Calculated properties

C14H11FN2O3 in Cc by r2SCAN+rVV10 => average volume per atom 9 Å³/atom
Hf4C2AsSe in P-6m2 by DFT (r2SCAN) => average volume per atom 16 Å³/atom
LaAuAl4Ge2 in R-3m, #166 by DFT (r2SCAN) => average volume per atom 21 Å³/atom
MgGaAl in P-6m2, #187 by DFT (r2SCAN) => average volume per atom 18 Å³/atom